Simulation summary

| formula | symmetry | measured | functional | remark | result |
|---|---|---|---|---|---|
| Na4Ge2Te5 | P-1, #2 | - | r²SCAN+rVV10 | - | shear modulus 12 GPa; Young's modulus 30 GPa |
| Sc2Pd2In | Cmmm | - | r2SCAN | - | density 7.09 g/cm³; energy above competing phases 59 meV/atom; cohesive energy 4.54 eV/atom; states at Fermi level 0.44 per eV per atom |
| Cd2BaP2 | I4/mmm, #139 | - | r²SCAN+rVV10 | - | density 5.75 g/cm³; energy above competing phases 75 meV/atom; cohesive energy 3.08 eV/atom |
| TbRbSe2 | R-3m, #166 | - | HSE06 | 4f levels left out | calculated band gap 2.67 eV |
| UCr2O6 | P-31m, #162 | UCr2O6 (phase not stated): density = 7.31 g/cm³ (calculated from X-ray cell, powder X-ray diffraction) | r²SCAN+U | - | density 7.25 g/cm³; energy above competing phases -17 meV/atom |
| Li3AuSe2 | Ibam | - | r2SCAN | - | density 5.33 g/cm³; energy above competing phases 2 meV/atom; cohesive energy 3.29 eV/atom |
| S2ClAsF6 | P1, #1 | - | r²SCAN+D4 | - | density 2.75 g/cm³ |
| Fe9Rh3Ir4 | Pm-3m | - | r2SCAN | - | energy of formation -0.18 eV/atom |